First-principles data

CdSnSb2 (space group P3m1) by PW91 -> D(E) averaged from about 0.2 eV below to about 0.2 eV above EF 0.262 states/eV per atom
Ni3In2 (space group R-3m) by GGA-PBEsol -> D(E) averaged from about 0.2 eV below to about 0.2 eV above EF 0.512 states/eV per atom